unsupported orthorhombic GeO$_2$(100) film (α-PbO$_2$ type, Pbcn, 12 cation layers), indexed on a 4.3 × 5.3 × 4.8 Å cell, bare; r2SCAN+rVV10 (remark: not checked against measurements); effective co-ordination number of cation layer 1, counting inwards from each face and averaging the two 4.8; effective co-ordination number of cation layer 2, counting inwards from each face and averaging the two 5.9; effective co-ordination number of cation layer 3, counting inwards from each face and averaging the two 6.0; effective co-ordination number of cation layer 4, counting inwards from each face and averaging the two 6.0; effective co-ordination number of cation layer 5, counting inwards from each face and averaging the two 6.0; effective co-ordination number of cation layer 6, counting inwards from each face and averaging the two 6.0